{"formula": "the gas-phase dissociative ionization e⁻ + CrI → Cr + I⁺ + 2 e⁻", "xc": "r2SCAN-D4//ωB97X-D3(BJ)", "remark": "not checked against measurements; includes a large, rough spin-orbit shift", "thermochemical threshold energy at 0 K [eV]": 12.98}
{"formula": "Aurivillius-phase SrBi2Ta2O9", "sg": "Cmc21", "case": "Ga on Bi's site", "xc": "r2SCAN with HSE06 band edges", "remark": "a further charge may be stable; a charge may not be stable; a lower state may be missing", "lowest stable charge [e]": -2}
{"formula": "Al/Rh-terminated RhAl(110) with one Al atom 2.2 Å below the surface replaced by P", "xc": "RPBE on rescaled rev-vdW-DF2 geometries", "remark": "the same calculation in rev-vdW-DF2 missed its lab check on pure metals", "substitution energy (P taken from gaseous PH3 minus 3/2 H2, Al returned to solid Al) [eV]": 1.71, "segregation energy (from the like site 4.3 Å deep, negative if this site is favored) [eV]": -0.53}
{"formula": "alpha-Al2O3", "sg": "R-3c", "case": "In on Al's site, charge -1, spin 1/2, about C3 symmetry, nucleus: O with 3 Al at 1.80 to 1.90 Å and 1 In at 2.10 Å, 2.1 Å from the atom with the most spin, mean of 3 alike", "xc": "r2SCAN on HSE06 geometries", "remark": "this charge is never the stable one; the sign means little, as η is near 1", "quadrupole coupling eQVzz/h of ¹⁷O [MHz]": 2.00}